DFT results

formula	system	functional	remark	result
shorted FeCAP made of (001)-oriented Pca21 HfO2 and Mo(110) electrodes	8 cation planes thick, bcc Mo strained to fit the film, abrupt single-domain model, polarization counted from cubic fluorite, with 1/2 O added and 1/2 H added for each outermost cation at its top interface, polarized toward the top interface, at the interface that the polarization points toward	r2SCAN+rVV10	not checked against measurements	interlayer spacing between the last cation layer of the film and the first electrode layer 2.72 Å; buckling Δz of the first electrode plane 0.28 Å; Bader charge summed over the near half of the electrode, per interface area 5.00 e/nm²; mean Bader charge on the outermost hydrogen atoms of the film -0.47 e; mean Bader charge on the outermost oxygen atoms of the film -1.25 e; Δz_max of the film's H beyond its outermost cations 1.63 Å
wurtzite Al0.67Sc0.33N(0001) capacitor with short-circuited Mo(110) electrodes	8 cation planes thick, ordered alloy with zigzag chains of the rarer cation, bcc Mo strained to fit the film, abrupt single-domain model, with 1/3 N removed and 1/3 O added for each outermost cation at its top interface, polarized toward the top interface, at the interface that the polarization points away from	r2SCAN+rVV10	not checked against measurements	interlayer spacing between the last cation layer of the film and the first electrode layer 2.55 Å; buckling Δz of the first electrode plane 0.28 Å; Bader charge summed over the near half of the electrode, per interface area 3.26 e/nm²; mean Bader charge on the outermost nitrogen atoms of the film -2.02 e; Δz_max of the film's N beyond its outermost cations 0.86 Å
polar tetragonal (P4mm) BaTiO3(001) slab between the (001) faces of two short-circuited platinum electrodes	17 cation planes thick, ending in TiO2, fcc Pt strained to fit the film, abrupt single-domain model, with Sn in place of all the outermost cations at its top interface, polarized toward the top interface, reached by spontaneous reversal from the opposite polarity, at the interface that the polarization points toward	r2SCAN+rVV10	not checked against measurements	interlayer spacing between the last cation layer of the film and the first electrode layer 2.17 Å; buckling Δz of the first electrode plane 0.00 Å; Bader charge summed over the near half of the electrode, per interface area -1.29 e/nm²; mean Bader charge on the outermost oxygen atoms of the film -1.22 e; Δz_max of the film's O beyond its outermost cations -0.47 Å
short-circuited Ir/o-Hf0.5Zr0.5O2/Ir heterostructure (polar Pca2_1 phase, all layers (111)-oriented)	6 cation planes thick, ordered alloy, fcc Ir strained to fit the film, abrupt single-domain model, polarization counted from cubic fluorite, with 1/2 O removed for each outermost cation at its top interface, polarized toward the top interface, at the interface that the polarization points away from	r2SCAN+rVV10	not checked against measurements	interlayer spacing between the last cation layer of the film and the first electrode layer 2.94 Å; buckling Δz of the first electrode plane 0.14 Å; Bader charge summed over the near half of the electrode, per interface area 0.66 e/nm²; mean Bader charge on the outermost oxygen atoms of the film -1.22 e; Δz_max of the film's O beyond its outermost cations 1.00 Å